formula & space group & case & functional & electronic density of states near the Fermi level (within about 0.4 eV) [states/eV per atom] \\
\hline
hafnium triselenide & #11 & gold substitutional on hafnium, 1 in 8 & r2SCAN+rVV10 & 0.197 \\